When Cp2Ru + N2H4 thermal ALD of Ru on an Ru(10-11) substrate (doses: 10 Pa for 2 s then 100 Pa for 10 s, with 5 s purges) is calculated with a mean-field microkinetic model on optB88-vdW//rev-vdW-DF2 (worse than guessing on published processes) (remark: this model missed its lab check; the model has no sink for the precursor's carbon, so any that stays limits growth; self-limited growth), the net Ru growth per cycle at 400 °C is 1.4 atoms/nm².